With r2SCAN ΔSCF on r2SCAN+rVV10 geometries, we obtain for a C atom (bonded to 3 H and C; one of 3 alike) of intact adsorbed AlEt3 on clean anatase-TiO2(101) slab (coverage 0.86 per nm²) (remark: not checked against measurements; at best metastable, as a reacted form is lower) a C 1s binding energy shift relative to C bonded to 3 H and C in gas-phase AlEt3 of -0.86 eV, an initial-state component of the C 1s core-level binding energy shift, referenced to C bonded to 3 H and C in isolated gas-phase AlEt3 of 0.50 eV and a final-state (screening) contribution to the C 1s binding-energy shift relative to C bonded to 3 H and C in gaseous AlEt3 of -1.36 eV.
Calculations on a C atom (in C5H7O2; bonded to 3 H and C; one of 2 alike) of reacted acetylacetone (enol) (split into C5H7O2 (on Al) and H (on O)) on (1-102) face of alpha-phase Al2O3, hydroxylated to 4.1 terminally bound and 4.1 bridge-bonded OH per nm² (coverage 0.82 per nm²) with HSE06 ΔSCF on r2SCAN+rVV10 geometries (remark: not checked against measurements; other products may be lower) yield a C 1s binding energy shift referenced to gas-phase 2,4-pentanedione (C bonded to 3 H and C), mean over 2 such atoms of -0.83 eV.
With r2SCAN ΔSCF, we obtain for Be_C in 4H-carborundum (4H polytype, charge +2, on the C site with 4 Si at 1.89 Å, atom: C with 1 Be at 1.84 Å and 4 Si at 1.89 to 1.93 Å, 1.8 Å from the defect) (remark: such values missed their lab check) a ΔEB(C 1s) relative to the same site in the perfect lattice of 1.38 eV, a C 1s XPS chemical shift vs. the mean of all carbon sites in the defect-free crystal of 1.35 eV, an initial-state component of the carbon 1s XPS chemical shift, referenced to the same crystallographic site in the defect-free host of 1.57 eV and a final-state contribution to the C 1s core-level shift relative to the same site in the perfect crystal of -0.19 eV.
With HSE06 ΔSCF on r2SCAN+rVV10 geometries, we obtain for a C atom (in C3H9Si; bonded to 3 H and Si; C-Si 1.86 Å; one of 2 alike) of reacted SiMe3Cl (split into C3H9Si (on O) and Cl (on Zn)) on pristine (10-10)-oriented slab of wurtzite-phase ZnO (coverage 0.75 per nm²) (remark: not checked against measurements; other products may be lower) a C 1s core-electron binding energy shift (ΔCEBE) from the C site with 3 H and one Si as bonded neighbours in an isolated SiMe3Cl molecule of -1.00 eV.
Calculations on a C atom (bonded to 3 H and C; one of 2 alike) of intact adsorbed InMe2(OiPr) on α-cristobalite SiO2(101) with 4.9 single silanols per nm² (coverage 0.61 per nm²) with PBEsol ΔSCF on r2SCAN+rVV10 geometries (remark: not checked against measurements; at best metastable, as a reacted form is lower) yield a core-level C 1s binding-energy shift (relative to C bonded to 3 H and C in gaseous InMe2(OiPr), a mean over 2 such atoms) of 0.07 eV.
Calculations on a C atom (bonded to 3 Si at 1.78 Å; 2.0 Å from the defect's centre; 3.2 Å into the 4H-SiC from the interface at the C face (000-1) of 4H-SiC) at a Si vacancy (charge -3; spin moment 1 μB; 3.8 Å into the 4H-SiC from the interface at the C face (000-1) of 4H-SiC) in a stack of 4H-SiC/SiO2 heterostructure formed on the polar faces with r2SCAN ΔSCF on HSE06 geometries (remark: atoms' shifts narrowly missed their lab check; one small model of the interface; the mean of any spin-split line) yield a C 1s binding energy shift with respect to the average in the interior of defect-free 4H-SiC of -3.05 eV.
With r2SCAN ΔSCF on r2SCAN+rVV10 geometries, we obtain for a C atom (in C4F6; bonded to 2 F and C, and to N of the surface; one of 2 alike) of reacted hexafluorobutadiene (turned into C4H4F6N2 (with H4N2 from the slab, on Si)) on Si(100)-(2×1) with every dimer capped by one NH2 and one H, the NH2 groups aligned on one side of the row (coverage 0.85 per nm²) (remark: not checked against measurements; other products may be lower) a C 1s binding energy shift relative to C bonded to 2 F and C in gas-phase C4F6 of -1.58 eV, a C 1s chemical shift in the initial-state approximation, referenced to carbon bonded to 2 F and one C in the free C4F6 molecule of -0.38 eV and a final-state contribution to the C 1s core-level shift relative to C bonded to 2 F and C in gas-phase C4F6 of -1.20 eV.
Calculations on a C atom (bonded to 3 H and C; one of 4 alike) of intact adsorbed Si(OEt)4 on bare monoclinic-phase HfO2 (001) substrate (coverage 0.95 per nm²) with HSE06 ΔSCF on r2SCAN+rVV10 geometries (remark: not checked against measurements; the surface is metastable, as it has a lower form; partly dissociated, with a bond stretched by over 18%; at best metastable, as a reacted form is lower) yield a C 1s XPS binding-energy shift relative to C bonded to 3 H and C in gaseous TEOS of 0.00 eV.
Calculations on a C atom (in a molecule with no bond to the surface; bonded to 3 C and Ru; one of 3 alike) of intact adsorbed (2,4-dimethylpentadienyl)(ethylcyclopentadienyl)ruthenium on β-Si3N4(0001) with 6.0 NH2 and 6.0 NH per nm² (coverage 0.67 per nm²) with r2SCAN ΔSCF on r2SCAN+rVV10 geometries (remark: not checked against measurements) yield a core-level C 1s binding-energy shift (relative to C bonded to 3 C and Ru in gaseous Ru(EtCp)(dmpd), a mean over 3 such atoms) of -0.54 eV, an initial-state part of the C 1s shift (relative to C bonded to 3 C and Ru in gaseous Ru(EtCp)(dmpd), a mean over 3 such atoms) of 0.12 eV and a final-state (screening) part of the C 1s shift (relative to C bonded to 3 C and Ru in gaseous Ru(EtCp)(dmpd), a mean over 3 such atoms) of -0.66 eV.
Calculations on a C atom (in C3H9Si; bonded to 3 H and Si; one of 2 alike) of the adsorbed product of the step SiMe3(NMe2) → SiMe3* + NMe2* on Re(0001) (clean surface) (coverage 0.95 per nm²) with PBEsol ΔSCF on r2SCAN+rVV10 geometries (remark: not checked against measurements; the product may have lower forms) yield a core-level C 1s binding-energy shift (relative to C bonded to 3 H and Si in gaseous SiMe3(NMe2), after adding the adsorbate-free surface's work function) of -0.90 eV.
With HSE06 ΔSCF on r2SCAN+rVV10 geometries, we obtain for a C atom (bonded to 3 H and C; C-C 1.52 Å) of intact adsorbed acetylacetone (enol) on clean (010) surface of β-Ga2O3 (coverage 0.73 per nm²) (remark: not checked against measurements; the surface is metastable, as it has a lower form; at best metastable, as a reacted form is lower; a bond of the surface opens) a ΔBE(C 1s) vs. C bonded to 3 H and C in Hacac(g) (heavy neighbor at 1.49 Å) of -1.28 eV.
Calculations on a C atom (in C3H8N; bonded to 2 H, N and C) of reacted Hf(NEtMe)4 (split into C9H24HfN3 (on Mo and O) and C3H8N (on Mo)) on Mo(110), with half a layer of O in threefold hollows (2×1) (coverage 0.55 per nm²) with r2SCAN ΔSCF on r2SCAN+rVV10 geometries (remark: not checked against measurements; other products may be lower) yield a core-level C 1s binding-energy shift (relative to C bonded to 2 H, N and C in gaseous Hf(NEtMe)4, after adding the adsorbate-free surface's work function) of -0.55 eV, an initial-state part of the C 1s shift (relative to C bonded to 2 H, N and C in gaseous Hf(NEtMe)4, after adding the adsorbate-free surface's work function) of 1.64 eV and a final-state (screening) part of the C 1s shift (relative to C bonded to 2 H, N and C in gaseous Hf(NEtMe)4, after adding the adsorbate-free surface's work function) of -2.19 eV.
With PBEsol ΔSCF on r2SCAN+rVV10 geometries, we obtain for a C atom (bonded to 3 H and C; 2.9 Å above the adsorbate-free surface's top heavy atom; one of 2 alike) of intact adsorbed SiH2(NEt2)2 on Ru(0001), with a quarter layer of O in hcp hollows (2×2) (coverage 0.57 per nm²) (remark: not checked against measurements; partly dissociated, with a bond stretched by over 18%; at best metastable, as a reacted form is lower; a bond of the surface opens) a core-level C 1s binding-energy shift (relative to C bonded to 3 H and C in gaseous SiH2(NEt2)2, after adding the adsorbate-free surface's work function) of 0.08 eV.
With PBEsol ΔSCF on r2SCAN+rVV10 geometries, we obtain for a C atom (bonded to 3 H and N; one of 8 alike) of intact adsorbed Zr(NMe2)4 on bare amorphous InGaZnO4 substrate (coverage 0.86 per nm²) (remark: not checked against measurements; one small patch, and a learned potential made the glass; partly dissociated, with a bond stretched by over 18%) a C 1s BE shift relative to the average over 8 C atoms with 3 H and one N neighbor in free Zr(NMe2)4 molecules of 0.30 eV.
With all-electron r2SCAN ΔSCF on r2SCAN+rVV10 geometries, we obtain for a C atom (bonded to 3 H and C) of gaseous butanethiol (BuSH) (isolated molecule) a C 1s binding energy shift relative to C bonded to 4 H in gas-phase CH4 of -0.20 eV.